First-principles data

Q: What does r2SCAN+rVV10 give for polar orthorhombic (Pca21) ZrO2 with Al on 6.25% of the cation sites and Ta on 6.25% of the cation sites (stress-free, one quasi-random Zr28Al2Ta2O64 cell, uniform polarization reversal with oxygen crossing the cation planes, through Pbcm) (remark: this method missed its lab check; real films switch at far lower fields)?
A: The Ec,int from the path's maximum slope, forward direction is 14.0 MV/cm and the intrinsic coercive field from max. dE/dP along the path, backward switching is 15.0 MV/cm.

Q: What does DFT-PBEsol give for wurtzite AlN with Ca on 4.17% of the cation sites and Zr on 4.17% of the cation sites (stress-free, one quasi-random Al44Ca2Zr2N48 cell, uniform polarization reversal through the layered hexagonal structure) (remark: the same calculation in r2SCAN+rVV10 missed its lab check; real films switch at far lower fields)?
A: The Ec,int from the path's maximum slope, forward direction is 23.0 MV/cm and the intrinsic coercive field from max. dE/dP along the path, backward switching is 22.9 MV/cm.

Q: What does DFT-PBEsol give for polar Pca2₁ orthorhombic HfO2 ((101) film at 0% in-plane biaxial strain, single-domain switching via the tetragonal structure) (remark: the same calculation in r2SCAN+rVV10 missed its lab check; real films switch at far lower fields)?
A: The Ec,int from the path's maximum slope, forward direction is 18.9 MV/cm and the intrinsic coercive field from max. dE/dP along the path, backward switching is 18.7 MV/cm.

Task: estimate the r2SCAN+rVV10 result for polar orthorhombic (Pca21) ZrO2 with Ge on 6.25% of the cation sites ((111) film at -2% biaxial strain, one quasi-random Zr30Ge2O64 cell, uniform polarization reversal through the tetragonal structure) (remark: this method missed its lab check; the path passes a structure below both polar states; real films switch at far lower fields).
Answer: Ec,int from the path's maximum slope, forward direction 11.2 MV/cm and intrinsic coercive field from max. dE/dP along the path, backward switching 11.8 MV/cm

Task: estimate the DFT (LDA) result for wurtzite-type AlN with erbium substituted on 33.3% of the cation sites (fully relaxed, one Al32Er16N48 SQS, uniform switching through the layered hexagonal (P6_3/mmc) structure) (remark: the same calculation in r2SCAN+rVV10 missed its lab check; real films switch at far lower fields).
Answer: Ec,int from the path's maximum slope, forward direction 19.2 MV/cm and intrinsic coercive field from max. dE/dP along the path, backward switching 19.3 MV/cm

Task: estimate the DFT-PBEsol result for polar orthorhombic ZrO2 (space group 29) with cation-site Ba at 3.12% and compensating O vacancies on 1.56% of the O sublattice ((001) film, -3% biaxial strain, Zr31BaO63 SQS cell, homogeneous polarization switching via Pbcm with O crossing the cation planes) (remark: the same calculation in r2SCAN+rVV10 missed its lab check; real films switch at far lower fields).
Answer: Ec,int from the path's maximum slope, forward direction 17.7 MV/cm and intrinsic coercive field from max. dE/dP along the path, backward switching 15.1 MV/cm

Q: What does DFT-PBEsol give for boron-doped wurtzite AlN (16.7% of cation sites) with dopants filling consecutive basal planes in turn (stress: 0, cell: Al40B8N48, polarization switching: homogeneous, path: via layered hexagonal) (remark: the same calculation in r2SCAN+rVV10 missed its lab check; real films switch at far lower fields)?
A: The Ec,int from the path's maximum slope, forward direction is 34.3 MV/cm and the intrinsic coercive field from max. dE/dP along the path, backward switching is 34.6 MV/cm.

Task: estimate the DFT (LDA) result for polar orthorhombic ZrO2 (space group 29) with cation-site Sr at 3.12% and compensating O vacancies on 1.56% of the O sublattice (film orientation (111), biaxial strain 0%, one Zr31SrO63 SQS, switching path: uniform, via tetragonal) (remark: the same calculation in r2SCAN+rVV10 missed its lab check; real films switch at far lower fields).
Answer: Ec,int from the path's maximum slope, forward direction 7.7 MV/cm and intrinsic coercive field from max. dE/dP along the path, backward switching 6.6 MV/cm

Q: What does DFT (r2SCAN) give for polar orthorhombic HfO2 with Ce substituting for 6.25% of the cations (Hf30Ce2O64 SQS (one configuration), (111) film strained biaxially by 0%, collective polarization reversal with role reversal of polar and spacer layers) (remark: the same calculation in r2SCAN+rVV10 missed its lab check; another path to the same state is lower; real films switch at far lower fields)?
A: The Ec,int from the path's maximum slope, forward direction is 13.1 MV/cm and the intrinsic coercive field from max. dE/dP along the path, backward switching is 13.1 MV/cm.

Task: estimate the DFT-PBEsol result for polar orthorhombic (Pca21) ZrO2 with Ge on 6.25% of the cation sites and uncompensated vacancies on 3.12% of the O sites (stress-free, one quasi-random Zr30Ge2O62 cell, uniform polarization reversal with the polar and spacer layers swapping roles) (remark: the same calculation in r2SCAN+rVV10 missed its lab check; real films switch at far lower fields).
Answer: Ec,int from the path's maximum slope, forward direction 7.7 MV/cm and intrinsic coercive field from max. dE/dP along the path, backward switching 3.1 MV/cm

Task: estimate the DFT (r2SCAN) result for Si-doped polar orthorhombic (Pca2_1) HfO2 with Si on 3.12% of the cation sites and uncompensated vacancies on 1.56% of the O sites (0 GPa, one Hf31SiO63 quasirandom supercell, spatially uniform +P to −P switching, cross-plane oxygen motion through Pbcm) (remark: the same calculation in r2SCAN+rVV10 missed its lab check; real films switch at far lower fields).
Answer: Ec,int from the path's maximum slope, forward direction 19.5 MV/cm and intrinsic coercive field from max. dE/dP along the path, backward switching 20.2 MV/cm

Task: estimate the DFT (LDA) result for In/Ta co-substituted Pca2₁ Hf0.5Zr0.5O2 (In on 3.12% of cation sites, Ta on 3.12% of cation sites) (no applied stress, Hf15Zr15InTaO64 quasirandom supercell (one configuration), homogeneous reversal via polar-spacer layer interchange) (remark: the same calculation in r2SCAN+rVV10 missed its lab check; another path to the same state is lower; real films switch at far lower fields).
Answer: Ec,int from the path's maximum slope, forward direction 19.4 MV/cm and intrinsic coercive field from max. dE/dP along the path, backward switching 19.4 MV/cm